Y substituting for Sc in ScAu2Zn (Fm-3m) (1 in 8) was studied in PET-MAD-S 1.6 (machine-learned potential), where its substitution energy equals 0.0 eV. Within r2SCAN+rVV10, the point defect Te_S (site 5 of 5) in Mg2 Pb5 S5 Se2 (#8) (substituted fraction x = 1/15) is found to have a computed widest gap near the Fermi level of 0.427 eV and a computed gap between filled and empty levels of 0.427 eV. the Pt-Pd-Tl compound PtPd₂Tl (#123) was studied in PBEsol, where its volume equals 16 Å³ per atom. The point defect Ge_Al in Sc₃AlO (scandium aluminum oxide) (#221) (substituted fraction x = 1/8) was studied in r2SCAN, where its density of states within about 0.4 eV of the Fermi level equals 0.673 states/eV per atom. Sc substituting for Zn in LiNbO3-type ZnGeO3 (R3c) (1 in 8) was studied in r2SCAN, where its lattice constant a equals 5.056 Å, its lattice constant c equals 13.21 Å, its mean distance from the doped site to its 3 nearest neighbours equals 2.036 Å and its change in volume per atom equals 2.873 %. InGa₂Se₃ (indium gallium selenide) (#12) was studied in HSE06+D3, where its lattice constant a equals 17.15 Å, its lattice constant b equals 3.833 Å, its lattice constant c equals 10.16 Å, its density equals 5.080 g/cm³, its mean distance to the nearest neighbour equals 2.484 Å and its β of the conventional cell equals 105.9 °. ScTaO₄ (scandium tantalum oxide) (#31) was studied in LDA (remark: doubtful: it includes the strain energy of another functional's geometry), where its formation energy equals -3.4 eV per atom. Within r2SCAN, Mg2Cd2ZnS3Se2 (Cm) is found to have a formation energy of -1.1 eV per atom. Ta3Cr (P4/mmm) was studied in r2SCAN, where its lattice constant a equals 3.157 Å, its lattice constant c equals 6.588 Å, its density equals 15.04 g/cm³, its mean distance to the nearest neighbour equals 2.733 Å and its shortest distance between two atoms equals 2.689 Å. A neutral Te vacancy (site 3 of 3) in Ag2AlTe3 (Cc) (36-atom cell) was studied in mBEEF, where its density of states within about 0.4 eV of the Fermi level equals 0.410 states/eV per atom. The (100) surface of Cd2ZnTe3 (C2) (20.2 Å film) was studied in PBEsol, where its electron affinity equals 4.1 eV. The neutral point defect V_Ba (site 1 of 2) in Ba2 Br1 F2 I1 (#99) (24-atom supercell) was studied in r2SCAN+rVV10, where its computed widest gap near the Fermi level equals 3.055 eV and its computed gap between filled and empty levels equals 0.907 eV. Pb substituting for Si (site 2 of 2) in Ti4Pt4GeSi3 (I-42m) (1 in 6) was studied in HSE06, where its computed widest gap near the Fermi level equals 1.606 eV and its computed gap between filled and empty levels equals 1.606 eV. The (112̄0) facet of SrZnO₂ (strontium zinc oxide) (#166) (3.8 Å thick layer) was studied in vdW-DF-cx, where its ionization potential equals 4.7 eV. Within LDA, the neutral point defect Ir_Zn in Sr-Ir-Zn compound Sr₂IrZn (#160) (28-atom supercell) is found to have a density of states within about 0.4 eV of the Fermi level of 0.591 states/eV per atom. Within r2SCAN, the (100) facet of Ag1 O4 S1 (#82) (8.8 Å thick layer) is found to have a surface energy of 0.2 J/m².